Simulation summary

| Compound | Case | Functional | Remark | Result |
|---|---|---|---|---|
| H-terminated Si(110) (one H per surface Si) after addition of 4.8 HF per nm² | recoil ejection of SiF3 from the surface, kick along the outward normal to the group SiF3 as a whole, which has 1 Si-Si bond to the surface and whose Si lies 1.43 Å below the highest atom, 1.25 nm² cell at 0 K | r2SCAN | Bader's method divides the host's own bonds unreliably | net atomic charge from Bader analysis of the Si atom about to be kicked 2.15 e; mean Bader charge ⟨q_Si⟩ of its bonding partners before the recoil 0.75 e |
| Si0.5Ge0.5(100)-(2×1) with one H on each dimer atom, then O added at 6.5 per nm² | recoil ejection of SiO from the surface, kick along the outward normal to the group SiO as a whole with ligands that it shared with its neighbours, which has 1 Si-Ge, 2 Si-O and 1 O-Si bonds to the surface and whose Si lies 2.45 Å below the highest atom, 1.22 nm² cell at 0 K | r2SCAN | Bader's method divides the host's own bonds unreliably | net atomic charge from Bader analysis of the Si atom about to be kicked 2.58 e; mean Bader charge ⟨q_Ge⟩ of its bonding partners before the recoil -0.01 e; mean Bader charge ⟨q_Si⟩ of its bonding partners before the recoil 3.07 e |